{"formula": "Pt2IrBa6", "sg": "R-3, no. 148", "case": "cobalt replacing iridium, 1 in every 4 substituted", "xc": "DFT-HSE06", "near-Fermi-level density of states (DOS, window half-width ≈ 0.4 eV) [states/eV per atom]": 0.555}
{"formula": "Pt2Ta2HfS10", "sg": "P-1, no. 2", "case": "neutral interstitial hafnium, cell size N_atoms = 30", "xc": "rVV10", "near-Fermi-level density of states (DOS, window half-width ≈ 0.4 eV) [states/eV per atom]": 0.321}
{"formula": "V2TaTiO6", "sg": "R3, no. 146", "case": "neutral antisite vanadium on the titanium sublattice, cell size N_atoms = 40", "xc": "DFT-r2SCAN", "near-Fermi-level density of states (DOS, window half-width ≈ 0.4 eV) [states/eV per atom]": 0.338, "spin polarization ratio near the Fermi energy [%]": 19.07, "net μ_spin per cell [μ_B]": 23, "largest atomic spin magnetic moment [μ_B]": 2.197}
{"formula": "Mn2TaS6", "case": "arsenic replacing sulfur (next to 2 Mn and 1 Ta) in a sheet, 1 in every 18 substituted", "xc": "DFT-PBEsol", "near-Fermi-level density of states (DOS, window half-width ≈ 0.4 eV) [states/eV per atom]": 0.410, "spin polarization ratio near the Fermi energy [%]": -40.35, "net μ_spin per cell [μ_B]": 13.95, "largest atomic spin magnetic moment [μ_B]": 2.407}
{"formula": "Fe6MnGe", "sg": "P-6m2, no. 187", "xc": "DFT-r2SCAN", "near-Fermi-level density of states (DOS, window half-width ≈ 0.4 eV) [states/eV per atom]": 0.644, "spin polarization ratio near the Fermi energy [%]": -48.41, "largest atomic spin magnetic moment [μ_B]": 3.836}
{"formula": "InAgAuCa", "sg": "F-43m, no. 216", "case": "neutral indium vacancy, cell size N_atoms = 32", "xc": "optPBE-vdW", "near-Fermi-level density of states (DOS, window half-width ≈ 0.4 eV) [states/eV per atom]": 0.374}
{"formula": "Cu2Ag5", "sg": "I4/mmm, no. 139", "xc": "DFT-r2SCAN", "near-Fermi-level density of states (DOS, window half-width ≈ 0.4 eV) [states/eV per atom]": 0.270}
{"formula": "Al5Co", "sg": "I4/mcm, no. 140", "case": "manganese replacing cobalt, 1 in every 4 substituted", "xc": "DFT-PBEsol", "near-Fermi-level density of states (DOS, window half-width ≈ 0.4 eV) [states/eV per atom]": 0.446, "spin polarization ratio near the Fermi energy [%]": -8.77, "net μ_spin per cell [μ_B]": 0.874, "largest atomic spin magnetic moment [μ_B]": 0.767}
{"formula": "B2 RuSi", "case": "indium replacing silicon, 1 in every 16 substituted", "xc": "r2SCAN+SOC", "near-Fermi-level density of states (DOS, window half-width ≈ 0.4 eV) [states/eV per atom]": 0.138}
{"formula": "NiRh2Ru7", "sg": "P3m1, no. 156", "xc": "DFT (LDA)", "near-Fermi-level density of states (DOS, window half-width ≈ 0.4 eV) [states/eV per atom]": 1.041}
{"formula": "Sc4BBrCl4", "sg": "C2/m, no. 12", "case": "neutral chlorine vacancy (4-fold site), cell size N_atoms = 30", "xc": "DFT-r2SCAN", "near-Fermi-level density of states (DOS, window half-width ≈ 0.4 eV) [states/eV per atom]": 0.430}
{"formula": "CuNi7Co6", "sg": "P3m1, no. 156", "case": "silver replacing nickel (site 6 of 7), doped with 4.76% silver", "xc": "AM05", "near-Fermi-level density of states (DOS, window half-width ≈ 0.4 eV) [states/eV per atom]": 1.153, "spin polarization ratio near the Fermi energy [%]": -63.53, "net μ_spin per cell [μ_B]": 41.03, "largest atomic spin magnetic moment [μ_B]": 1.688}
{"formula": "Zn3Pd5Sr4", "sg": "P-6m2, no. 187", "xc": "r2SCAN+rVV10", "near-Fermi-level density of states (DOS, window half-width ≈ 0.4 eV) [states/eV per atom]": 0.357}
{"formula": "Ti5Co6Cu", "sg": "Immm", "xc": "DFT-HSE06", "near-Fermi-level density of states (DOS, window half-width ≈ 0.4 eV) [states/eV per atom]": 0.425}
{"formula": "Cu2LaSb2Se2O4", "sg": "I4/mmm, no. 139", "xc": "optB88-vdW+U", "near-Fermi-level density of states (DOS, window half-width ≈ 0.4 eV) [states/eV per atom]": 0.257}
{"formula": "ordered TaMoS3.5Te0.5", "sg": "P3m1, no. 156", "case": "neutral antisite tantalum on the molybdenum sublattice (site 2 of 2), cell size N_atoms = 36", "xc": "r2SCAN+D3(BJ)", "near-Fermi-level density of states (DOS, window half-width ≈ 0.4 eV) [states/eV per atom]": 0.470}
{"formula": "Al3VZr2", "sg": "R-3m, no. 166", "case": "neutral zirconium vacancy, cell size N_atoms = 24", "xc": "DFT (LDA)", "near-Fermi-level density of states (DOS, window half-width ≈ 0.4 eV) [states/eV per atom]": 0.805, "net μ_spin per cell [μ_B]": 0.000, "largest atomic spin magnetic moment [μ_B]": 0.000}
{"formula": "Sc6In2N", "sg": "Fm-3m", "case": "neutral In vacancy, 36-atom cell", "xc": "r2SCAN+D3(BJ)-ATM", "near-Fermi-level density of states (DOS, window half-width ≈ 0.4 eV) [states/eV per atom]": 0.926}
{"formula": "Al2CoLaMg", "sg": "P4/mmm, no. 123", "case": "nickel replacing cobalt, 1 in every 8 substituted", "xc": "r2SCAN+rVV10", "near-Fermi-level density of states (DOS, window half-width ≈ 0.4 eV) [states/eV per atom]": 0.390}
{"formula": "AlTaTiN", "sg": "P-6m2, no. 187", "case": "neutral nitrogen vacancy, cell size N_atoms = 32", "xc": "MVS", "near-Fermi-level density of states (DOS, window half-width ≈ 0.4 eV) [states/eV per atom]": 0.402}
{"formula": "Ir4BaSi4", "sg": "I4/m, no. 87", "xc": "DFT (LDA)", "near-Fermi-level density of states (DOS, window half-width ≈ 0.4 eV) [states/eV per atom]": 0.275}
{"formula": "FeSr2O3Cl", "sg": "P4/nmm, no. 129", "case": "nitrogen replacing oxygen (next to 1 Fe), doped with 16.7% nitrogen", "xc": "DFT-PBEsol", "near-Fermi-level density of states (DOS, window half-width ≈ 0.4 eV) [states/eV per atom]": 0.376, "spin polarization ratio near the Fermi energy [%]": -48.77, "net μ_spin per cell [μ_B]": 7.569, "largest atomic spin magnetic moment [μ_B]": 3.480}
{"formula": "Hf3Rh2CuGaAl2", "sg": "Cm", "case": "neutral Rh vacancy, 27-atom cell", "xc": "DFT-r2SCAN", "near-Fermi-level density of states (DOS, window half-width ≈ 0.4 eV) [states/eV per atom]": 0.330}
{"formula": "hexagonal Sb2Te", "case": "phosphorus replacing tellurium (6-fold site), 1 in every 12 substituted", "xc": "r2SCAN+rVV10", "near-Fermi-level density of states (DOS, window half-width ≈ 0.4 eV) [states/eV per atom]": 0.159}
{"formula": "AlAgBaGe2", "sg": "I-4m2, no. 119", "xc": "SCAN", "near-Fermi-level density of states (DOS, window half-width ≈ 0.4 eV) [states/eV per atom]": 0.328}
{"formula": "Ta3Si2", "sg": "P4/mbm", "xc": "vdW-DF3-opt2", "near-Fermi-level density of states (DOS, window half-width ≈ 0.4 eV) [states/eV per atom]": 0.535}
{"formula": "Rh3Cu", "sg": "I4/mmm", "xc": "DFT-HSE06", "near-Fermi-level density of states (DOS, window half-width ≈ 0.4 eV) [states/eV per atom]": 0.745}
{"formula": "filled skutterudite Fe4YP12", "case": "selenium replacing phosphorus, doped with 4.17% selenium", "xc": "BEEF-vdW", "near-Fermi-level density of states (DOS, window half-width ≈ 0.4 eV) [states/eV per atom]": 0.495}
{"formula": "Al8Pt2RhIr5", "sg": "Fmmm, no. 69", "xc": "DFT-r2SCAN", "near-Fermi-level density of states (DOS, window half-width ≈ 0.4 eV) [states/eV per atom]": 0.239, "enthalpy of mixing ΔH_mix from the Pmmm end members Rh3PtAl4 and Ir3PtAl4 [meV per atom]": 0.582}
{"formula": "MgV2O4", "sg": "I41/amd", "case": "Ta substituting for Mg, 1 in 4", "xc": "DFT-r2SCAN", "remark": "not the ground state; doubtful: the cell's symmetry or starting geometry may have kept it from a lower structure", "near-Fermi-level density of states (DOS, window half-width ≈ 0.4 eV) [states/eV per atom]": 0.337}
{"formula": "AlCo2Zr2", "sg": "P4/mbm, no. 127", "case": "neutral antisite cobalt on the aluminum sublattice, cell size N_atoms = 30", "xc": "r2SCAN+rVV10", "near-Fermi-level density of states (DOS, window half-width ≈ 0.4 eV) [states/eV per atom]": 0.721, "spin polarization ratio near the Fermi energy [%]": -10.65, "net μ_spin per cell [μ_B]": 9.456, "largest atomic spin magnetic moment [μ_B]": 1.627}
{"formula": "Cu2BaP4", "sg": "Fddd, no. 70", "case": "oxygen replacing phosphorus, 1 in every 24 substituted", "xc": "GAM", "near-Fermi-level density of states (DOS, window half-width ≈ 0.4 eV) [states/eV per atom]": 0.169}